Ba3 O1 Sb4 in No. 14 by r²SCAN+rVV10 => bulk modulus 30 GPa
Al1 F6 Y1 in No. 225 by r2SCAN => bulk modulus 100 GPa
Co2 O9 Rh1 Sr3 in No. 5 by r²SCAN+U => bulk modulus 143 GPa
Ag1 Al2 Au2 Y1 in No. 164 by r2SCAN => bulk modulus 102 GPa
Y4O(NO3)(OH)9 in P21 by r2SCAN => bulk modulus 70 GPa
P6 Sc1 Zr5 in No. 12 by r2SCAN => bulk modulus 135 GPa
As3 Ge1 In1 Zn1 in No. 8 by r²SCAN+rVV10 => bulk modulus 67 GPa
Mo2Mn3Fe in P63/mmc by r2SCAN => bulk modulus 160 GPa
Ag1 Mg2 Rh1 in No. 123 by r2SCAN => bulk modulus 91 GPa
Ag4 Ca3 Ga4 in No. 71 by r2SCAN => bulk modulus 56 GPa
B1 O3 S3 Y3 in No. 2 by r2SCAN => bulk modulus 102 GPa
Mg1 O8 V4 in No. 6 by r²SCAN+U => bulk modulus 134 GPa